Computed values

[r²SCAN] SrCd5O6 (C2/m, No. 12): electron band mass = 0.21 mₑ
[HSE06+D3(BJ)] TiTaSe (P4/nmm): DOS within ~0.4 eV of EF = 0.394 states/eV per atom
[BEEF-vdW] BaSbO3 (R-3, No. 148), biaxially strained by -2.25% in the (11-20) plane: lowest ω_opt(Γ) (< 0 if imaginary) = 55.12 cm^-1
[r²SCAN] Ru7Rh (Fm-3m, No. 225): calculated E_gap = 0.00 eV
[LDA] Na2LiTaS4 (P-42m, No. 111), uniaxially strained by -1% along [100]: average volume per atom = 33.1 Å3/atom
[GGA-PBEsol] RbVTe3 (C2221) (remark: without LO-TO splitting): top zone-centre optical mode = 308 cm^-1
[GGA-PBEsol] PdIn2 (I4/mcm, No. 140): electron-phonon resistivity at 300 K = 12.3 μΩ-cm
[PET-OMat-S (machine-learned potential)] RuCu2Ti (F-43m): average volume per atom = 13.5 Å3/atom
[HSEsol] W2N (ditungsten nitride) (Pmmn, No. 59): DOS within ~0.2 eV of EF = 0.250 states/eV per atom
[PET-OMat-S (machine-learned potential)] ZrNb2C (Cmmm, No. 65): lowest ω_opt(Γ) (< 0 if imaginary) = 141.9 cm^-1
[vdW-DF-cx] WMo2O8 (P-3m1, No. 164), biaxially strained by -3% in the (0001) plane: DOS within ~0.4 eV of EF = 0.260 states/eV per atom, strain energy Es = 9.344 meV atom⁻¹, average of the two in-plane principal stresses (tension taken as positive) = -3.511 GPa
[r²SCAN] YAu2Ge2 (I4/mmm, No. 139), external pressure of 9 GPa: relative change in volume ΔV/V0 = -6.960 %
[BEEF-vdW] Mo2TeSe3 (C2/m, No. 12): ΔHf = -0.52 eV per atom
[r²SCAN] Sn3Ge3C2 (R3m, No. 160): mass density = 6.386 g/cc, mean nearest-neighbour distance = 2.254 Å, cell length a = 3.207 Å, unit cell dimension c = 52.36 Å, average C-site bond length (4 nearest neighbors) = 2.034 Å
[LAK] Sc6SiGe2Se3 (C2/m, No. 12) (remark: doubtful: it includes the strain energy of another functional's geometry): ΔHf = -1.23 eV per atom
[SCAN] TaNb2TiN4 (P3m1, No. 156), in the TaNb2VN4 lattice: DOS within ~0.2 eV of EF = 0.318 states/eV per atom